First-principles data

Task: estimate the anisotropic Eliashberg theory in PBEsol result for MgGa₂ in Cmcm.
Answer: anisotropic Eliashberg Tc 5.2 K

Q: What does anisotropic Eliashberg theory in PBEsol give for CaRh₂Ge₂ in I4/mmm?
A: The anisotropic Eliashberg Tc is 0.0 K.

Q: What does anisotropic Eliashberg theory in PBEsol give for BaGaSi in P6₃/mmc?
A: The anisotropic Eliashberg Tc is 5.8 K.

Task: estimate the anisotropic Eliashberg theory in PBEsol result for Ba2CdZn in Fm-3m.
Answer: anisotropic Eliashberg Tc 0.6 K